Computed values

r2SCAN+rVV10 predicts that the reaction O-H* + (O)2GaMe* → (O)3Ga* + CH4 (later ligand exchange; following O-H* + GaMe3 → O-GaMe2* + CH4 and then O-H* + O-GaMe2* → (O)2GaMe* + CH4; the grafted Ga is bonded to three O of the surface) on (001) surface of monoclinic HfO2, hydroxylated with 7.6 bridging OH per nm² (simulation cell of area 1.06 nm²) has a TS bond length of the new H-C bond of 1.34 angstrom, a TS bond length of the new Ga-O bond of 1.96 angstrom, a TS bond length of the scissile O-H bond of 1.37 angstrom, a TS bond length of the scissile Ga-C bond of 2.17 angstrom and a lower limit for the imaginary reaction-coordinate frequency of the activated complex of 1354 1/cm.